Calculated properties

A Ga atom (bonded to 4 O; 3.52 Å from the defect) at an O vacancy holding two H (charge 0; as one H on metal and a hydroxyl; the missing O was bonded to 3 In; nearest metals In at 2.0 Å, In at 2.1 Å, In at 2.3 Å, Zn at 3.0 Å and Zn at 3.2 Å) in am-InGaZnO$_{4}$ was studied in DFT-r2SCAN (remark: not checked against measurements; a learned potential made the glass; it may ionize in a larger cell; includes a lasting rearrangement of the glass; with the core hole its sign may differ), where its initial-state Ga 1s binding-energy shift (relative to its element's mean in the defect-free film) equals 0.23 eV and its initial-state Ga 1s binding-energy shift (relative to the same atom without the defect) equals 0.19 eV.